crystal; theory; remark; result
Si3H8 adsorbate on a Mo/Si-terminated (110) slab of tetragonal MoSi2; rev-vdW-DF2; an adsorbate has partly split; "adsorption zero-point energy difference, adsorbed minus free state -0.07 eV; net atoms-in-molecules (AIM) charge of the adsorbate -0.66 e; ΔΦ upon adsorption (1 adsorbate per 1.25 nm²) 0.17 eV; highest harmonic wavenumber of the adsorbate 2126 cm^-1"
AlCl adsorbed on Mo(321); rev-vdW-DF2; -; "adsorption zero-point energy difference, adsorbed minus free state 0.04 eV; net atoms-in-molecules (AIM) charge of the adsorbate 0.06 e; ΔΦ upon adsorption (1 adsorbate per 1.11 nm²) -0.06 eV; highest harmonic wavenumber of the adsorbate 324 cm^-1"